With rev-vdW-DF2, we obtain for SnGePCl [Pmn21] a calculated smallest direct gap of 1.220 eV.